Computed values

[r2SCAN] LaRhGa₅ intermetallic (P4/mmm), In_Ga (12-fold site), 1 in 20: energy of substitution = 0.0 eV
[HSE06] Hf6RuGa2 (P-62m), neutral Hf-on-Ga antisite, 27-atom cell: electronic density of states near the Fermi level (within about 0.4 eV) = 0.724 states/eV per atom
[PBEsol] cesium strontium zinc sulfide Cs₂SrZn₂S₄ (C2/m): volume = 27 A^3/atom
[r2SCAN] Zr₂AuAl₂ intermetallic (C2/m), Pd_Au, 25% Pd: a-axis length = 10.28 Å, lattice parameter b = 4.211 Å, length of lattice vector c = 9.867 Å, average distance from the dopant site to its 4 nearest neighbors = 2.494 Å, volumetric strain based on volume per atom = -0.549 %
[PBEsol] Pd₁₃Ni₂ intermetallic (P-1), (100) slab, 9.3 Å film: net magnetic moment μ = 0.4 μB per atom
[r2SCAN] magnesium boride MgB₇ (Imma), Sn_B (site 5 of 5), 1 in 56: energy of substitution = 6.8 eV
[r2SCAN+rVV10] Mg₂Ga₂S₂Se₃ (P-3m1): calculated E_g^dir = 1.165 eV
[HISS+SOC] ULa2O6 (P-3m1), (11-20) surface, 3.9 Å film (remark: doubtful: it includes the strain energy of another functional's geometry): E_surf = 0.7 J/m²